Relaxed structures from a DFT study of the etch step (*O)SiF3 + CF2(g) → SiF3-CF2-*O (CF2 inserting into the Si-O back bond; once the site has reacted with 2 HF) on amorphous SiO2 with 4.1 F per nm²

They can include metastable forms, forms that only their symmetry keeps from distorting, and reference structures, such as a clean host or a free molecule. Many lattices were held, and may come from another functional. Learned potentials proposed many of the starting structures, and made any amorphous part.

A slab (1 C, 10 F, 8 H, 54 O and 29 Si atoms), relaxed in r2SCAN+rVV10 with the first 34 atoms held:
102
Lattice="12.0481 0 0 -0.1842 12.0409 0 0 0 25" pbc="T T F"
H 6.495 8.504 6
H 1.397 2.37 6.221
H 5.891 4.253 6.189
H 11.44 11.547 6.235
O 0.269 11.591 6.618
O 0.771 2.226 6.933
O 8.161 3.645 7.092
H 10.633 4.226 7.212
Si 6.606 3.958 7.436
Si 6.571 8.685 7.449
Si 0.771 0.764 7.654
O 7.192 10.182 7.744
H 2.94 4.14 7.884
Si 9.444 3.98 8.027
O 5.941 2.668 8.148
O 7.549 7.546 8.092
O 5.076 8.57 8.086
O 2.237 0.405 8.21
O 6.488 5.182 8.481
O 9.145 0.083 8.704
O 11.695 0.874 8.784
O 9.067 5.368 8.81
O 3.884 10.753 8.875
O 9.703 2.679 8.951
Si 7.654 6.183 8.968
Si 7.948 10.878 9.001
Si 3.326 0.06 9.347
Si 10.2 1.178 9.301
Si 4.285 9.267 9.312
O 8.806 9.659 9.647
O 2.968 8.441 9.835
O 6.863 11.426 10.101
O 5.329 9.28 10.562
O 2.308 11.819 10.685
Si 2.94 4.276 9.352
O 2.985 5.872 9.507
Si 5.335 2.517 9.637
O 4.484 1.144 9.657
O 4.303 3.695 10.009
O 1.694 3.599 10.173
O 7.347 6.484 10.524
O 6.592 2.669 10.642
Si 2.875 7.029 10.601
O 10.254 1.044 10.905
Si 9.277 9.531 11.197
O 1.46 6.8 11.361
O 10.833 9.883 11.372
O 4.168 7.052 11.591
Si 1.262 3.262 11.715
Si 7.158 11.543 11.71
O 11.697 3.087 11.786
O 9.007 8.054 11.776
O 9.029 3.152 11.883
Si 4.99 8.425 11.937
Si 10.361 2.208 12.035
Si 7.516 2.557 11.961
Si 7.687 7.137 11.955
Si 2.041 0.286 12.143
O 8.409 10.59 12.053
O 7.736 0.984 12.179
O 2.009 1.908 12.218
O 0.342 11.804 12.301
O 6.439 8.008 12.521
O 1.684 4.526 12.664
Si 11.654 10.417 12.653
Si 1.235 6.081 12.799
O 5.979 11.152 12.753
O 4.001 9.292 12.868
O 8.032 5.986 13.029
O 0.639 9.24 13.045
O 6.761 3.258 13.201
O 2.755 11.618 13.282
O 11.746 6.136 13.356
O 10.397 1.489 13.477
F 4.469 2.116 13.702
F 4.635 4.644 13.65
O 2.033 7.057 13.844
O 10.669 10.839 13.878
Si 5.404 3.332 14.041
Si 3.432 10.318 13.981
Si 1.304 8.453 14.305
Si 6.072 11.278 14.388
Si 10.629 0.28 14.511
Si 8.538 5.765 14.529
F 9.054 4.289 14.699
O 6.658 0.694 14.93
Si 11.332 6.602 14.868
O 9.731 6.774 14.933
O 2.378 9.488 14.92
F 7.156 10.232 14.898
O 4.622 10.847 14.933
H 7.599 0.814 15.154
F 11.921 0.638 15.344
O 0.069 7.973 15.261
O 9.328 0.212 15.482
F 7.336 5.972 15.521
F 5.691 3.402 15.573
C 4.961 7.638 15.583
H 8.911 11.373 15.801
F 11.757 5.477 15.884
F 4.349 6.589 16.057
F 5.585 8.151 16.608

A slab (1 C, 10 F, 8 H, 54 O and 29 Si atoms), relaxed in r2SCAN+rVV10 with the first 34 atoms held:
102
Lattice="12.0481 0 0 -0.1842 12.0409 0 0 0 25" pbc="T T F"
H 6.495 8.504 6
H 1.397 2.37 6.221
H 5.891 4.253 6.189
H 11.44 11.547 6.235
O 0.269 11.591 6.618
O 0.771 2.226 6.933
O 8.161 3.645 7.092
H 10.633 4.226 7.212
Si 6.606 3.958 7.436
Si 6.571 8.685 7.449
Si 0.771 0.764 7.654
O 7.192 10.182 7.744
H 2.94 4.14 7.884
Si 9.444 3.98 8.027
O 5.941 2.668 8.148
O 7.549 7.546 8.092
O 5.076 8.57 8.086
O 2.237 0.405 8.21
O 6.488 5.182 8.481
O 9.145 0.083 8.704
O 11.695 0.874 8.784
O 9.067 5.368 8.81
O 3.884 10.753 8.875
O 9.703 2.679 8.951
Si 7.654 6.183 8.968
Si 7.948 10.878 9.001
Si 3.326 0.06 9.347
Si 10.2 1.178 9.301
Si 4.285 9.267 9.312
O 8.806 9.659 9.647
O 2.968 8.441 9.835
O 6.863 11.426 10.101
O 5.329 9.28 10.562
O 2.308 11.819 10.685
Si 2.953 4.267 9.355
O 2.974 5.866 9.51
O 4.487 1.145 9.642
Si 5.35 2.513 9.647
O 4.323 3.703 10.003
O 1.711 3.583 10.18
O 7.34 6.489 10.522
O 6.645 2.682 10.608
Si 2.87 7.026 10.598
O 10.246 1.04 10.905
Si 9.277 9.526 11.194
O 1.455 6.812 11.363
O 10.834 9.874 11.368
O 4.165 7.051 11.586
Si 1.244 3.259 11.712
Si 7.157 11.536 11.708
O 11.677 3.093 11.756
O 9.007 8.048 11.777
O 9.016 3.147 11.91
Si 4.993 8.419 11.93
Si 10.35 2.208 12.03
Si 7.501 2.544 11.972
Si 7.688 7.131 11.95
Si 2.044 0.289 12.142
O 8.406 10.577 12.054
O 7.744 0.968 12.179
O 1.967 1.906 12.249
O 0.349 11.791 12.299
F 4.736 2.01 12.52
O 6.433 7.987 12.533
Si 11.656 10.41 12.646
O 1.63 4.531 12.663
Si 1.21 6.088 12.793
O 5.984 11.127 12.755
O 4.029 9.256 12.918
O 8.039 5.968 13.014
O 0.637 9.231 13.042
O 6.738 3.189 13.248
O 11.718 6.163 13.347
O 2.762 11.608 13.275
F 4.354 4.34 13.362
O 10.419 1.488 13.474
Si 5.169 3.028 13.716
O 2.011 7.048 13.857
O 10.67 10.832 13.872
Si 3.429 10.317 13.988
Si 1.294 8.453 14.31
Si 6.07 11.263 14.385
Si 10.634 0.275 14.501
Si 8.564 5.71 14.493
F 9.12 4.248 14.645
F 4.34 2.173 14.832
O 6.67 0.678 14.928
Si 11.322 6.61 14.866
O 2.37 9.488 14.922
F 7.151 10.218 14.912
O 4.621 10.843 14.942
O 9.714 6.746 14.951
H 7.628 0.796 15.074
O 0.047 7.987 15.263
F 11.912 0.623 15.36
O 9.322 0.209 15.462
F 7.351 5.831 15.5
C 5.701 3.783 15.573
H 8.888 11.364 15.752
F 11.772 5.488 15.877
F 6.592 3.268 16.331
F 4.953 4.552 16.267

A slab (1 C, 10 F, 8 H, 54 O and 29 Si atoms), relaxed in r2SCAN+rVV10 with the first 34 atoms held:
102
Lattice="12.0481 0 0 -0.1842 12.0409 0 0 0 25" pbc="T T F"
H 6.495 8.504 6
H 1.397 2.37 6.221
H 5.891 4.253 6.189
H 11.44 11.547 6.235
O 0.269 11.591 6.618
O 0.771 2.226 6.933
O 8.161 3.645 7.092
H 10.633 4.226 7.212
Si 6.606 3.958 7.436
Si 6.571 8.685 7.449
Si 0.771 0.764 7.654
O 7.192 10.182 7.744
H 2.94 4.14 7.884
Si 9.444 3.98 8.027
O 5.941 2.668 8.148
O 7.549 7.546 8.092
O 5.076 8.57 8.086
O 2.237 0.405 8.21
O 6.488 5.182 8.481
O 9.145 0.083 8.704
O 11.695 0.874 8.784
O 9.067 5.368 8.81
O 3.884 10.753 8.875
O 9.703 2.679 8.951
Si 7.654 6.183 8.968
Si 7.948 10.878 9.001
Si 3.326 0.06 9.347
Si 10.2 1.178 9.301
Si 4.285 9.267 9.312
O 8.806 9.659 9.647
O 2.968 8.441 9.835
O 6.863 11.426 10.101
O 5.329 9.28 10.562
O 2.308 11.819 10.685
Si 2.954 4.266 9.355
O 2.975 5.865 9.511
O 4.488 1.143 9.64
Si 5.351 2.512 9.647
O 4.323 3.7 10.004
O 1.711 3.585 10.182
O 7.338 6.49 10.521
O 6.648 2.682 10.604
Si 2.87 7.026 10.598
O 10.244 1.039 10.905
Si 9.277 9.527 11.194
O 1.453 6.813 11.361
O 10.834 9.875 11.368
O 4.163 7.052 11.588
Si 1.243 3.26 11.713
Si 7.157 11.536 11.709
O 11.677 3.09 11.755
O 9.006 8.049 11.777
O 9.016 3.147 11.915
Si 7.688 7.131 11.949
Si 4.992 8.419 11.93
Si 10.35 2.206 12.032
Si 7.501 2.543 11.97
Si 2.043 0.291 12.142
O 8.407 10.578 12.055
O 7.744 0.968 12.179
O 1.97 1.909 12.25
O 0.348 11.794 12.298
F 4.754 1.963 12.508
O 6.432 7.986 12.533
Si 11.656 10.412 12.645
O 1.619 4.532 12.666
Si 1.203 6.09 12.791
O 5.985 11.125 12.756
O 4.028 9.256 12.918
O 8.039 5.966 13.01
O 0.64 9.235 13.039
O 6.73 3.189 13.241
F 4.329 4.31 13.27
O 11.71 6.17 13.343
O 2.759 11.607 13.275
O 10.421 1.487 13.475
Si 5.154 3.022 13.682
O 2.005 7.047 13.857
O 10.673 10.831 13.873
Si 3.427 10.316 13.988
Si 1.291 8.454 14.308
Si 6.065 11.27 14.385
Si 10.627 0.272 14.503
Si 8.549 5.727 14.499
F 9.085 4.26 14.677
F 4.322 2.188 14.811
O 6.656 0.689 14.925
Si 11.313 6.618 14.861
O 9.706 6.758 14.948
O 2.369 9.486 14.922
F 7.149 10.231 14.921
O 4.618 10.844 14.942
H 7.614 0.811 15.072
O 0.043 7.991 15.261
F 11.895 0.624 15.374
O 9.307 0.199 15.452
C 5.628 3.846 15.526
F 7.327 5.879 15.491
H 8.857 11.349 15.713
F 11.759 5.492 15.87
F 4.855 4.642 16.16
F 6.483 3.354 16.338

A slab (1 C, 10 F, 8 H, 54 O and 29 Si atoms), relaxed in r2SCAN+rVV10 with the first 34 atoms held:
102
Lattice="12.0481 0 0 -0.1842 12.0409 0 0 0 25" pbc="T T F"
H 6.495 8.504 6
H 1.397 2.37 6.221
H 5.891 4.253 6.189
H 11.44 11.547 6.235
O 0.269 11.591 6.618
O 0.771 2.226 6.933
O 8.161 3.645 7.092
H 10.633 4.226 7.212
Si 6.606 3.958 7.436
Si 6.571 8.685 7.449
Si 0.771 0.764 7.654
O 7.192 10.182 7.744
H 2.94 4.14 7.884
Si 9.444 3.98 8.027
O 5.941 2.668 8.148
O 7.549 7.546 8.092
O 5.076 8.57 8.086
O 2.237 0.405 8.21
O 6.488 5.182 8.481
O 9.145 0.083 8.704
O 11.695 0.874 8.784
O 9.067 5.368 8.81
O 3.884 10.753 8.875
O 9.703 2.679 8.951
Si 7.654 6.183 8.968
Si 7.948 10.878 9.001
Si 3.326 0.06 9.347
Si 10.2 1.178 9.301
Si 4.285 9.267 9.312
O 8.806 9.659 9.647
O 2.968 8.441 9.835
O 6.863 11.426 10.101
O 5.329 9.28 10.562
O 2.308 11.819 10.685
Si 2.955 4.266 9.355
O 2.977 5.865 9.51
O 4.488 1.143 9.639
Si 5.352 2.511 9.647
O 4.324 3.699 10.003
O 1.712 3.587 10.183
O 7.338 6.49 10.521
O 6.649 2.679 10.603
Si 2.871 7.026 10.597
O 10.243 1.039 10.905
Si 9.276 9.527 11.195
O 1.454 6.813 11.361
O 10.833 9.875 11.37
O 4.164 7.052 11.587
Si 1.242 3.26 11.713
Si 7.156 11.536 11.709
O 11.676 3.09 11.752
O 9.005 8.049 11.777
O 9.016 3.147 11.917
Si 7.687 7.132 11.949
Si 4.992 8.419 11.93
Si 10.35 2.206 12.032
Si 7.501 2.543 11.97
Si 2.043 0.291 12.142
O 8.405 10.577 12.056
O 7.746 0.967 12.181
O 1.97 1.91 12.249
O 0.348 11.795 12.298
F 4.761 1.942 12.504
O 6.432 7.986 12.533
Si 11.656 10.413 12.646
O 1.614 4.532 12.669
Si 1.201 6.091 12.79
O 5.984 11.127 12.756
O 4.027 9.255 12.918
O 8.04 5.969 13.011
O 0.638 9.235 13.042
O 6.725 3.191 13.237
F 4.317 4.301 13.196
O 11.707 6.178 13.338
O 2.758 11.607 13.276
O 10.426 1.489 13.475
Si 5.144 3.03 13.657
O 2.005 7.046 13.856
O 10.674 10.833 13.876
Si 3.426 10.316 13.987
Si 1.292 8.454 14.309
Si 6.062 11.275 14.385
Si 10.623 0.274 14.505
Si 8.546 5.735 14.502
F 9.073 4.266 14.685
F 4.308 2.218 14.798
O 6.645 0.696 14.925
Si 11.313 6.619 14.859
O 9.707 6.762 14.949
O 2.37 9.485 14.923
F 7.149 10.239 14.919
O 4.617 10.843 14.942
H 7.602 0.824 15.071
O 0.045 7.99 15.263
O 9.296 0.199 15.444
F 11.883 0.627 15.387
C 5.567 3.919 15.483
F 7.322 5.903 15.489
H 8.838 11.349 15.694
F 11.759 5.487 15.861
F 4.789 4.755 16.056
F 6.377 3.438 16.347

A slab (1 C, 10 F, 8 H, 54 O and 29 Si atoms), relaxed in r2SCAN+rVV10 with the first 34 atoms held:
102
Lattice="12.0481 0 0 -0.1842 12.0409 0 0 0 25" pbc="T T F"
H 6.495 8.504 6
H 1.397 2.37 6.221
H 5.891 4.253 6.189
H 11.44 11.547 6.235
O 0.269 11.591 6.618
O 0.771 2.226 6.933
O 8.161 3.645 7.092
H 10.633 4.226 7.212
Si 6.606 3.958 7.436
Si 6.571 8.685 7.449
Si 0.771 0.764 7.654
O 7.192 10.182 7.744
H 2.94 4.14 7.884
Si 9.444 3.98 8.027
O 5.941 2.668 8.148
O 7.549 7.546 8.092
O 5.076 8.57 8.086
O 2.237 0.405 8.21
O 6.488 5.182 8.481
O 9.145 0.083 8.704
O 11.695 0.874 8.784
O 9.067 5.368 8.81
O 3.884 10.753 8.875
O 9.703 2.679 8.951
Si 7.654 6.183 8.968
Si 7.948 10.878 9.001
Si 3.326 0.06 9.347
Si 10.2 1.178 9.301
Si 4.285 9.267 9.312
O 8.806 9.659 9.647
O 2.968 8.441 9.835
O 6.863 11.426 10.101
O 5.329 9.28 10.562
O 2.308 11.819 10.685
Si 2.944 4.274 9.35
O 2.968 5.871 9.5
Si 5.337 2.52 9.638
O 4.481 1.149 9.658
O 4.312 3.705 10.006
O 1.71 3.582 10.172
O 7.349 6.478 10.524
O 6.591 2.672 10.646
Si 2.866 7.027 10.596
O 10.261 1.047 10.905
Si 9.269 9.532 11.201
O 1.452 6.804 11.361
O 10.818 9.903 11.403
O 4.165 7.043 11.578
Si 1.278 3.259 11.716
Si 7.148 11.539 11.711
O 11.712 3.096 11.769
O 9.009 8.05 11.771
O 9.033 3.152 11.868
Si 4.996 8.41 11.929
Si 10.373 2.221 12.023
Si 7.524 2.55 11.958
Si 7.698 7.123 11.957
Si 2.047 0.279 12.147
O 8.393 10.581 12.057
O 7.738 0.978 12.174
O 2.024 1.905 12.233
O 0.348 11.805 12.319
O 6.434 7.973 12.521
O 1.701 4.53 12.656
Si 11.627 10.44 12.69
O 5.964 11.141 12.742
Si 1.237 6.082 12.8
O 4.034 9.244 12.92
O 8.061 5.969 13.019
O 0.587 9.247 13.098
O 6.774 3.244 13.209
O 2.769 11.593 13.269
O 11.754 6.116 13.373
O 10.427 1.521 13.472
F 4.596 1.949 13.825
O 2.032 7.067 13.837
F 4.61 4.484 13.871
O 10.648 10.908 13.909
Si 3.44 10.307 13.994
Si 5.48 3.209 14.141
Si 1.292 8.448 14.329
Si 6.115 11.139 14.383
Si 10.727 0.357 14.539
Si 8.571 5.699 14.511
F 9.136 4.231 14.603
F 7.075 9.946 14.777
Si 11.342 6.565 14.892
O 2.374 9.486 14.926
O 4.632 10.839 14.939
O 6.874 0.472 14.979
O 9.74 6.719 14.957
H 7.819 0.467 15.231
F 0.042 0.712 15.258
O 0.078 7.935 15.294
F 7.353 5.818 15.492
O 9.542 0.334 15.657
F 5.878 3.221 15.655
F 11.778 5.432 15.897
H 9.617 0.97 16.377
F 8.132 2.346 17.426
C 8.149 3.66 17.575
F 7.081 3.92 18.259

A slab (1 C, 10 F, 8 H, 54 O and 29 Si atoms), relaxed in r2SCAN+rVV10 with the first 34 atoms held:
102
Lattice="12.0481 0 0 -0.1842 12.0409 0 0 0 25" pbc="T T F"
H 6.495 8.504 6
H 1.397 2.37 6.221
H 5.891 4.253 6.189
H 11.44 11.547 6.235
O 0.269 11.591 6.618
O 0.771 2.226 6.933
O 8.161 3.645 7.092
H 10.633 4.226 7.212
Si 6.606 3.958 7.436
Si 6.571 8.685 7.449
Si 0.771 0.764 7.654
O 7.192 10.182 7.744
H 2.94 4.14 7.884
Si 9.444 3.98 8.027
O 5.941 2.668 8.148
O 7.549 7.546 8.092
O 5.076 8.57 8.086
O 2.237 0.405 8.21
O 6.488 5.182 8.481
O 9.145 0.083 8.704
O 11.695 0.874 8.784
O 9.067 5.368 8.81
O 3.884 10.753 8.875
O 9.703 2.679 8.951
Si 7.654 6.183 8.968
Si 7.948 10.878 9.001
Si 3.326 0.06 9.347
Si 10.2 1.178 9.301
Si 4.285 9.267 9.312
O 8.806 9.659 9.647
O 2.968 8.441 9.835
O 6.863 11.426 10.101
O 5.329 9.28 10.562
O 2.308 11.819 10.685
Si 2.941 4.261 9.355
O 2.951 5.86 9.505
O 4.488 1.146 9.644
Si 5.346 2.518 9.644
O 4.314 3.703 10.006
O 1.704 3.569 10.179
O 7.346 6.485 10.522
O 6.638 2.71 10.608
Si 2.854 7.024 10.59
O 10.218 1.025 10.904
Si 9.29 9.545 11.194
O 1.437 6.821 11.352
O 10.848 9.87 11.377
O 4.155 7.034 11.574
Si 1.234 3.246 11.712
Si 7.161 11.535 11.711
O 11.673 3.052 11.753
O 8.991 8.075 11.782
O 9.02 3.127 11.933
Si 7.689 7.139 11.946
Si 4.981 8.403 11.917
Si 7.499 2.558 11.966
O 8.447 10.627 12.041
Si 2.05 0.285 12.148
Si 10.349 2.169 12.052
O 7.653 0.981 12.207
O 1.984 1.907 12.256
O 0.359 11.786 12.293
O 6.413 7.961 12.525
F 4.752 1.923 12.559
O 1.586 4.536 12.65
Si 11.649 10.419 12.667
Si 1.183 6.097 12.78
O 6.025 11.039 12.764
O 4.008 9.239 12.897
O 8.06 5.982 13.01
O 0.634 9.234 13.055
O 6.723 3.254 13.224
O 11.694 6.19 13.337
O 2.782 11.608 13.282
F 4.124 4.128 13.365
O 10.409 1.449 13.484
Si 5.189 3.005 13.685
O 2.003 7.041 13.843
O 10.677 10.85 13.89
Si 3.427 10.297 13.981
Si 1.292 8.448 14.313
Si 6.152 10.948 14.388
Si 8.513 5.824 14.53
Si 10.743 0.294 14.573
F 8.925 4.334 14.812
F 7.07 9.728 14.769
F 4.903 1.991 14.924
Si 11.315 6.623 14.865
O 2.377 9.474 14.924
O 4.65 10.758 14.936
O 9.715 6.8 14.958
O 7.037 0.183 15.104
F 0.121 0.631 15.174
H 6.438 0.911 15.312
O 0.067 7.974 15.283
C 5.529 4.21 15.476
F 7.272 6.131 15.461
H 8.752 0.268 15.601
O 9.706 0.299 15.785
F 11.743 5.466 15.846
F 4.752 5.14 15.869
F 6.271 3.843 16.454

A slab (1 C, 10 F, 8 H, 54 O and 29 Si atoms), relaxed in r2SCAN+rVV10 with the first 34 atoms held:
102
Lattice="12.0481 0 0 -0.1842 12.0409 0 0 0 25" pbc="T T F"
H 6.495 8.504 6
H 1.397 2.37 6.221
H 5.891 4.253 6.189
H 11.44 11.547 6.235
O 0.269 11.591 6.618
O 0.771 2.226 6.933
O 8.161 3.645 7.092
H 10.633 4.226 7.212
Si 6.606 3.958 7.436
Si 6.571 8.685 7.449
Si 0.771 0.764 7.654
O 7.192 10.182 7.744
H 2.94 4.14 7.884
Si 9.444 3.98 8.027
O 5.941 2.668 8.148
O 7.549 7.546 8.092
O 5.076 8.57 8.086
O 2.237 0.405 8.21
O 6.488 5.182 8.481
O 9.145 0.083 8.704
O 11.695 0.874 8.784
O 9.067 5.368 8.81
O 3.884 10.753 8.875
O 9.703 2.679 8.951
Si 7.654 6.183 8.968
Si 7.948 10.878 9.001
Si 3.326 0.06 9.347
Si 10.2 1.178 9.301
Si 4.285 9.267 9.312
O 8.806 9.659 9.647
O 2.968 8.441 9.835
O 6.863 11.426 10.101
O 5.329 9.28 10.562
O 2.308 11.819 10.685
Si 2.938 4.273 9.352
O 2.974 5.87 9.503
Si 5.335 2.519 9.637
O 4.483 1.146 9.657
O 4.304 3.699 10.007
O 1.698 3.589 10.177
O 7.348 6.488 10.521
O 6.589 2.672 10.645
Si 2.871 7.026 10.599
O 10.258 1.043 10.905
Si 9.28 9.536 11.196
O 1.46 6.798 11.366
O 10.835 9.894 11.373
O 4.171 7.047 11.579
Si 1.269 3.256 11.721
Si 7.157 11.545 11.71
O 11.705 3.079 11.793
O 9.014 8.059 11.772
O 9.032 3.151 11.874
Si 5.002 8.412 11.931
Si 10.363 2.207 12.036
Si 7.519 2.559 11.961
Si 7.704 7.13 11.953
Si 2.049 0.281 12.146
O 8.407 10.59 12.053
O 7.738 0.985 12.177
O 2.02 1.903 12.226
O 0.352 11.8 12.316
O 6.444 7.984 12.526
O 1.695 4.523 12.663
Si 11.655 10.416 12.66
Si 1.238 6.076 12.804
O 5.977 11.157 12.753
O 4.043 9.25 12.92
O 8.076 5.973 13.005
O 0.631 9.233 13.052
O 6.767 3.259 13.205
O 2.778 11.6 13.266
O 11.753 6.121 13.368
O 10.39 1.486 13.477
F 4.484 2.116 13.75
F 4.659 4.64 13.746
O 2.036 7.056 13.846
O 10.668 10.84 13.882
Si 3.441 10.309 13.991
Si 5.436 3.319 14.086
Si 1.301 8.447 14.314
Si 6.077 11.279 14.39
Si 10.631 0.283 14.513
Si 8.566 5.709 14.506
F 9.11 4.236 14.605
O 6.674 0.692 14.931
Si 11.342 6.578 14.886
O 2.375 9.488 14.919
F 7.158 10.227 14.892
O 4.628 10.848 14.941
O 9.738 6.723 14.958
H 7.616 0.802 15.161
F 11.928 0.642 15.338
O 0.066 7.962 15.267
O 9.335 0.217 15.492
F 7.328 5.867 15.458
F 5.767 3.355 15.613
H 8.936 11.382 15.834
F 11.796 5.463 15.899
F 8.263 2.694 17.176
C 8.259 3.967 17.482
F 7.188 4.13 18.204

A slab (1 C, 10 F, 8 H, 54 O and 29 Si atoms), relaxed in r2SCAN+rVV10 with the first 34 atoms held:
102
Lattice="12.0481 0 0 -0.1842 12.0409 0 0 0 25" pbc="T T F"
H 6.495 8.504 6
H 1.397 2.37 6.221
H 5.891 4.253 6.189
H 11.44 11.547 6.235
O 0.269 11.591 6.618
O 0.771 2.226 6.933
O 8.161 3.645 7.092
H 10.633 4.226 7.212
Si 6.606 3.958 7.436
Si 6.571 8.685 7.449
Si 0.771 0.764 7.654
O 7.192 10.182 7.744
H 2.94 4.14 7.884
Si 9.444 3.98 8.027
O 5.941 2.668 8.148
O 7.549 7.546 8.092
O 5.076 8.57 8.086
O 2.237 0.405 8.21
O 6.488 5.182 8.481
O 9.145 0.083 8.704
O 11.695 0.874 8.784
O 9.067 5.368 8.81
O 3.884 10.753 8.875
O 9.703 2.679 8.951
Si 7.654 6.183 8.968
Si 7.948 10.878 9.001
Si 3.326 0.06 9.347
Si 10.2 1.178 9.301
Si 4.285 9.267 9.312
O 8.806 9.659 9.647
O 2.968 8.441 9.835
O 6.863 11.426 10.101
O 5.329 9.28 10.562
O 2.308 11.819 10.685
Si 2.945 4.273 9.351
O 2.972 5.87 9.503
Si 5.338 2.517 9.637
O 4.486 1.144 9.658
O 4.314 3.702 9.995
O 1.711 3.585 10.181
O 7.346 6.485 10.522
O 6.615 2.679 10.622
Si 2.869 7.026 10.598
O 10.259 1.049 10.906
Si 9.274 9.527 11.198
O 1.457 6.8 11.365
O 10.825 9.896 11.38
O 4.166 7.047 11.582
Si 1.278 3.259 11.724
Si 7.154 11.538 11.71
O 11.711 3.088 11.783
O 9.01 8.048 11.774
Si 7.532 2.545 11.937
O 9.036 3.153 11.891
Si 4.997 8.413 11.931
Si 10.375 2.211 12.037
Si 7.696 7.123 11.957
Si 2.05 0.284 12.146
O 8.393 10.573 12.058
O 7.753 0.976 12.17
O 2.021 1.907 12.242
O 0.353 11.802 12.315
O 6.439 7.985 12.527
O 1.695 4.529 12.669
Si 11.646 10.424 12.664
Si 1.232 6.081 12.804
O 5.971 11.16 12.753
F 4.931 2.04 12.869
F 4.831 4.224 12.911
O 4.034 9.252 12.917
O 8.05 5.965 13.016
O 0.621 9.239 13.054
O 6.794 3.243 13.233
O 2.781 11.607 13.268
O 11.745 6.124 13.363
O 10.418 1.499 13.479
C 5.466 3.162 13.499
O 2.027 7.061 13.846
O 10.661 10.853 13.886
Si 3.432 10.308 13.991
Si 1.29 8.451 14.314
Si 6.052 11.302 14.386
Si 10.605 0.291 14.522
Si 8.558 5.697 14.509
F 9.138 4.239 14.621
O 6.595 0.736 14.919
Si 11.328 6.584 14.878
O 9.724 6.73 14.945
O 2.365 9.492 14.918
F 7.163 10.29 14.909
O 4.62 10.837 14.943
H 7.535 0.891 15.127
O 0.052 7.967 15.263
O 9.271 0.233 15.446
F 11.867 0.642 15.401
Si 5.016 3.118 15.361
F 7.349 5.825 15.5
F 4.084 1.895 15.66
F 4.193 4.423 15.652
H 8.821 11.392 15.733
F 11.776 5.471 15.897
F 6.284 3.141 16.278

A slab (1 C, 10 F, 8 H, 54 O and 29 Si atoms), relaxed in r2SCAN+rVV10 with the first 34 atoms held:
102
Lattice="12.0481 0 0 -0.1842 12.0409 0 0 0 25" pbc="T T F"
H 6.495 8.504 6
H 1.397 2.37 6.221
H 5.891 4.253 6.189
H 11.44 11.547 6.236
O 0.269 11.59 6.618
O 0.771 2.226 6.933
O 8.161 3.645 7.092
H 10.634 4.226 7.212
Si 6.606 3.958 7.436
Si 6.571 8.685 7.449
Si 0.771 0.764 7.654
O 7.192 10.182 7.744
H 2.94 4.14 7.884
Si 9.444 3.98 8.027
O 5.941 2.668 8.148
O 7.549 7.546 8.092
O 5.076 8.57 8.086
O 2.237 0.405 8.21
O 6.488 5.182 8.481
O 9.145 0.083 8.704
O 11.695 0.874 8.784
O 9.067 5.368 8.81
O 3.884 10.753 8.875
O 9.703 2.679 8.951
Si 7.654 6.183 8.968
Si 7.948 10.878 9
Si 3.326 0.06 9.346
Si 10.2 1.178 9.301
Si 4.285 9.267 9.312
O 8.806 9.659 9.647
O 2.968 8.441 9.835
O 6.863 11.426 10.101
O 5.329 9.28 10.562
O 2.308 11.819 10.685
Si 2.927 4.26 9.357
O 2.934 5.859 9.501
Si 5.336 2.523 9.635
O 4.483 1.148 9.662
O 4.303 3.701 10.008
O 1.699 3.557 10.189
O 7.38 6.462 10.541
O 6.628 2.693 10.594
Si 2.853 7.022 10.592
O 10.225 1.025 10.904
Si 9.304 9.558 11.191
O 1.445 6.809 11.368
O 10.878 9.826 11.369
O 4.165 7.025 11.557
Si 1.258 3.236 11.734
Si 7.174 11.545 11.71
O 11.696 3.028 11.809
O 8.97 8.107 11.787
Si 7.488 2.578 11.949
O 9.025 3.113 11.928
Si 4.978 8.402 11.912
Si 7.686 7.144 11.97
O 8.517 10.706 12.013
Si 2.04 0.263 12.15
Si 10.352 2.161 12.056
O 7.595 1.005 12.236
O 2.017 1.888 12.258
O 0.34 11.778 12.29
O 6.407 7.98 12.52
O 1.64 4.527 12.656
Si 11.691 10.369 12.652
O 6.064 10.974 12.74
Si 1.221 6.088 12.808
O 3.981 9.235 12.864
O 6.646 3.446 13.045
O 8.056 6.082 13.129
O 0.697 9.216 13.054
F 4.751 1.37 13.346
O 2.729 11.563 13.292
O 11.747 6.19 13.39
O 10.367 1.416 13.486
O 2.072 7.032 13.841
O 10.712 10.779 13.886
Si 3.446 10.281 13.977
Si 1.369 8.433 14.321
C 6.408 3.315 14.383
F 3.649 3.4 14.374
Si 6.166 11.014 14.376
Si 10.702 0.226 14.512
Si 4.792 2.345 14.586
Si 8.435 6.293 14.68
O 9.764 7.2 14.83
F 7.167 9.877 14.829
F 6.201 4.577 14.884
Si 11.299 6.732 14.869
O 2.427 9.465 14.948
O 4.674 10.743 14.905
O 6.815 0.374 14.994
F 7.503 2.826 15.014
H 7.762 0.522 15.178
F -0.006 0.605 15.256
F 8.802 4.915 15.328
O 0.168 7.994 15.317
F 7.283 6.99 15.476
O 9.466 0.167 15.57
F 4.504 1.623 15.94
F 11.503 5.573 15.912
H 9.216 11.404 16.095
